First-principles data

HSE06 run on baddeleyite (O2Zr), (Sc(Zr) + Ti(Zr)) complex, charge 0, spin 1/2, about C1 symmetry, nucleus: O with 3 Zr at 2.04 to 2.18 Å, 2.9 Å from the atom with the most spin (remark: a lower, rearranged state exists) finished: PAW-sphere p spin population of the atom = 0.025 electrons
HSE06 on r2SCAN+rVV10 geometries run on polar orthorhombic (Pca21) HfO2 with Er on 6.25% of the cation sites and compensating vacancies on 1.56% of the O sites, (001) film at +2% biaxial strain, one quasi-random Hf30Er2O63 cell, uniform polarization reversal with oxygen crossing the cation planes, through Pbcm (remark: 4f levels left out) finished: calculated energy gap (at the transition state) = 4.6 eV
r2SCAN ΔSCF on HSE06 geometries run on interface model of monoclinic HfO2(001) on a-SiO2, Si atom (bonded to 3 O at 1.65 to 1.66 Å and 1 Si at 2.42 Å; 1.4 Å from the defect's centre; 5.2 Å into the amorphous SiO2 from the interface) at an O vacancy (charge 0; 6.2 Å into the amorphous SiO2 from the interface) in a stack (remark: atoms' shifts narrowly missed their lab check; one small model of the interface; the frozen core made Si's shifts 12% too large in test molecules) finished: Si 2p core-level shift with respect to the mean binding energy in the interior of a-SiO2 without the defect = -0.56 eV
HSE06 run on monoclinic HfO2 [P21/c], Si on Hf's site next to Ta on Hf's site, charge 0, spin 1/2, about C1 symmetry, nucleus: Ta with 7 O at 1.97 to 2.24 Å, part of the defect, 4.0 Å from the atom with the most spin (remark: transition-metal guests' couplings missed their lab check; the PAW potential made test molecules' isotropic parts too large; the isotropic part lacks core polarization; in a test radical the isotropic part was over 25% off the all-electron value) finished: isotropic hyperfine coupling constant of ¹⁸¹Ta = -11.5 MHz
PBEsol ΔSCF on r2SCAN+rVV10 geometries run on OH-terminated amorphous Ta2O5 (4.7 OH nm⁻²), C atom (in C6H16HfN2; bonded to 3 H and N; one of 2 alike) of the adsorbed product of the step O-H* + O-Hf(NEtMe)3* → (O)2Hf(NEtMe)2* + HNEtMe (earlier: Hf(NEtMe)4 binds at O-H and loses NEtMe as HNEtMe), coverage 0.79 per nm² (remark: its lab check passed, but had no case like this; one small patch, and a learned potential made the glass; the surface is metastable, as it has a lower form; the product may have lower forms) finished: E_B(C 1s) (adsorbate-free surface E_vac = 0, calibrated to one experimental line) = 290.31 eV
HSE06-D3(BJ)//r2SCAN+rVV10 run on HfF4 (100) surface, reaction Hf* + 4 F* + 4 CH3SH(g) → Hf vacancy + Hf(SCH3)4(g) + 4 HF(g) at a top Hf atom (originally bonded to 6 F), 1.52 nm² cell (remark: r2SCAN+rVV10 missed its lab check on which materials etch) finished: total reaction energy per atom removed = 6.47 eV
r2SCAN+rVV10 run on hydroxylated α-Al2O3(0001) with a bridging OH density of 15.3 nm⁻², gain peak (mostly the symmetric C-H stretch of CH3 bonded to Si) in the infrared difference spectrum (after less before, reacting groups only, field normal to the surface, 20 cm-1 line width) of the step O-H* + O-SiMe2(NMe2)* → (O)2SiMe2* + HNMe2 (earlier: SiMe2(NMe2)2 binds at O-H and loses NMe2 as HNMe2), 1.4 nm² cell (remark: not checked against measurements; the product may have lower forms) finished: gain in integrated IR intensity per cell, taken as that of one line of matching height = 11 km/mol
r2SCAN+rVV10 + harmonic transition-state theory on rescaled rev-vdW-DF2 geometries and vibrations run on near-surface diffusion of F away from the bulk in Ni/Si-terminated NiSi(010), axes b < a < c, the most weakly bound atom of an adsorbed layer of 5.2 F atoms/nm² (3 per cell), with the others left on the surface, from its most stable site 2.15 to 4.3 Å deep to that up to 2.15 Å deep (remark: not checked against measurements; a whole plane shifted sideways, so it may depend on the slab's size) finished: log₁₀[k(200 °C)/s⁻¹] = 3.8, log₁₀[k(300 °C)/s⁻¹] = 5.4, log₁₀[k(400 °C)/s⁻¹] = 6.5
PBEsol at r2SCAN's lattice run on beta-Ga2O3, (Be(Ga) + Hf(Ga)) complex, charge 0, at a 6-fold site of Ga and a 4-fold site of Ga, C1 symmetry, atom: the defect's Be, with 4 O as neighbours finished: Einstein wavenumber ν̃_E in the stiffest direction with the remaining atoms held fixed = 688 cm-1
r2SCAN-D4/SMD//B3LYP-D4 run on the aqueous cleavage of the Si-Si bond of Si(OH)3-Si(OH)3 (a cluster model of silicon) by HF, 3 further explicit waters, etchant at 1 mol/L, associative path (remark: this method missed its lab check) finished: Gibbs free energy of the product complex relative to the separated reactants at 25 °C = -137.3 kJ/mol
HSE06 run on InP, (S(P) + V(In)) complex, charge 0, spin 1, about Cs symmetry, nucleus: P with 4 In at 2.56 Å, 4.05 Å from the atom with the most spin, mean of 2 alike (remark: the ground state is unsure; the isotropic part lacks core polarization) finished: ³¹P principal hyperfine coupling constant (smallest in magnitude) = 6.68 MHz, middle principal phosphorus-31 HFC value by magnitude = 7.04 MHz, strongest principal phosphorus-31 hyperfine coupling = 31.0 MHz
r2SCAN run on amorphous phase of In-Ga-Zn-O with 2:1:3 cation stoichiometry, Zn atom (neighbours O at 1.93, 1.93, 1.95 and 2.07 Å; nearest metal Zn at 2.71 Å; 2.78 Å from the defect) at interstitial H (charge +1; as a hydroxyl; nearest metals In at 2.7 Å, In at 2.8 Å, Zn at 2.8 Å, Zn at 2.8 Å and Ga at 3.1 Å) (remark: such values missed their lab check; a learned potential made the glass; includes a lasting rearrangement of the glass; the sign means little, as η is near 1) finished: zinc-67 quadrupolar coupling C_Q = -10.9 MHz, quadrupole asymmetry parameter η = 0.89